{"formula": "YZnGa3", "sg": "I4mm", "case": "(100) surface, 10.4 Å film", "xc": "GGA-PBEsol", "electronic density of states near the Fermi level (within about 0.2 eV) [states/eV per atom]": 0.280}
{"formula": "VNbO₄(001) slab", "sg": "#88", "case": "film 7.6 angstroms in thickness", "xc": "BEEF-vdW", "net spin moment [μB/atom]": 0.33}
{"formula": "Cs₄HF₂Br", "sg": "#47", "xc": "PET-MAD-S 1.6 (machine-learned potential)", "highest Gamma-point phonon wavenumber of the calculated cell [1/cm]": 648.7}
{"formula": "Ga₂Al₃BN₆", "sg": "#146", "case": "neutral Al vacancy (VAl), 48 atoms per supercell, pure elements as reference", "xc": "r2SCAN+D4", "E_f [eV]": 9.10}
{"formula": "CrSeI", "sg": "P21/m", "case": "sheet, 1 layer", "xc": "HSE12s", "CBM depth below vacuum [eV]": 4.36}
{"formula": "Na₃GaI₄", "sg": "#139", "case": "Sn at the Ga position (SnGa), 1 in every 4 substituted", "xc": "GGA-PBEsol", "remark": "doubtful", "total magnetic moment per cell [Bohr magnetons]": 0.333, "largest local spin magnetic moment μ_spin [Bohr magnetons]": 0.134}
{"formula": "BaMnPtO₆(112̄0) slab", "sg": "#149", "case": "film 5.1 angstroms in thickness", "xc": "HISS", "remark": "doubtful: the cells may be in different spin or electronic states, so their differences needn't come from the stated change", "net spin moment [μB/atom]": 0.33}
{"formula": "Ta₂Mo₃", "sg": "#166", "xc": "r²SCAN", "electronic density of states near the Fermi level (within about 0.2 eV) [states/eV per atom]": 0.444}